Computed values

With LDA, we obtain for Cu₃GeO₄(110) surface (Pmn2₁) (8.3 Å film) a net magnetic moment μ of 0.00 Bohr magnetons per atom.
Calculations on Au₃Cr₂FeHf₃Si₆ (F222) with PBEsol yield a net magnetic moment μ of 0.29 Bohr magnetons per atom.
With PBEsol, we obtain for FeGaHfRu (F-43m) a net magnetic moment μ of 0.21 Bohr magnetons per atom.
Calculations on F₃KMn (I4/mcm) with PBEsol+U (remark: not the ground state) yield a net magnetic moment μ of 1.00 Bohr magnetons per atom.
With MVS, we obtain for HfMn₂Nb (P4/mmm) a net magnetic moment μ of 0.56 Bohr magnetons per atom.
Calculations on Al₂Co₃Mg(110) surface (P4/mmm) (8.1 Å film) with LDA yield a net magnetic moment μ of 0.23 Bohr magnetons per atom.
With PBEsol, we obtain for CrLi₂NaO₄(100) surface (I-42m) (10.0 Å film) a net magnetic moment μ of 0.12 Bohr magnetons per atom.
Calculations on Al₃FeNi₄ (Cmmm) with MS-PBEl (remark: not the ground state) yield a net magnetic moment μ of 0.39 Bohr magnetons per atom.
With r²SCAN, we obtain for the (110) surface of ScHfCoZn (P4mm) (6.7 Å film) a net magnetic moment μ of 0.01 Bohr magnetons per atom.
With PBEsol, we obtain for the (0001) surface of MgCoO3 (R-3) (13.5 Å film) a net magnetic moment μ of 0.20 Bohr magnetons per atom.
With PBEsol, we obtain for CoCrO₄(110) surface (Cmcm) (8.9 Å film) a net magnetic moment μ of 0.11 Bohr magnetons per atom.
Calculations on MnO₆Sr₂Zr (Fm-3m) with r²SCAN (remark: not the ground state) yield a net magnetic moment μ of 0.30 Bohr magnetons per atom.
Calculations on Fe₂Ge₂Y(100) surface (I4/mmm) (3.9 Å film) with HISS yield a net magnetic moment μ of 1.00 Bohr magnetons per atom.
With GAM, we obtain for Ta8VCrC8 (P4/m) a net magnetic moment μ of 0.13 Bohr magnetons per atom.
With HSE03, we obtain for NbNiO₄(001) surface (C2/m) (12.2 Å film) a net magnetic moment μ of 0.17 Bohr magnetons per atom.
With optPBE-vdW, we obtain for B2 AuTm a net magnetic moment μ of 0.65 Bohr magnetons per atom.